Within PBEsol, orthorhombic TiTa₂Si₆ (C222) (under uniaxial strain of -1% in the [010] direction) is found to have a density of states within about 0.2 eV of the Fermi energy of 0.233 states/eV per atom, an elastic strain energy of 1.639 meV atom⁻¹ and a uniaxial normal stress (compression negative) of -3.675 GPa.

Within vdW-DF-cx, Ag5CuSn2 (Pmm2) (-3% biaxial strain in the (010) plane, other dimensions held) is found to have a density of states within about 0.2 eV of the Fermi energy of 0.255 states/eV per atom and a mean biaxial stress (tension positive) of -8.369 GPa.

Within LDA (VWN), trigonal HgMg₂Se₃ (P3̄m1) (same cell size and shape as PbMg₂Se₃) (remark: doubtful) is found to have a density of states within about 0.2 eV of the Fermi energy of 0.122 states/eV per atom.

tetragonal ZnCdO₂ (P4/mmm) was studied in rSCAN (remark: doubtful), where its density of states within about 0.2 eV of the Fermi energy equals 0.012 states/eV per atom.

Within r2SCAN, cubic MgCu₂ (Fd3̄m) (at p = 15 GPa) is found to have a density of states within about 0.2 eV of the Fermi energy of 0.393 states/eV per atom.

ScNbPS2 (R3m) was studied in r2SCAN+rVV10, where its density of states within about 0.2 eV of the Fermi energy equals 0.435 states/eV per atom.

Within PW91, rhombohedral Hf₂CN (R3̄m) is found to have a density of states within about 0.2 eV of the Fermi energy of 0.227 states/eV per atom and an average electron speed at the Fermi level of 8.908 10⁵ m/s.

Nb2VRe (P2/m) (-1% uniaxial strain along [010]) was studied in PBEsol, where its density of states within about 0.2 eV of the Fermi energy equals 0.743 states/eV per atom, its average electron speed at the Fermi level equals 5.180 10⁵ m/s, its elastic strain energy equals 1.060 meV atom⁻¹ and its uniaxial normal stress (compression negative) equals -2.168 GPa.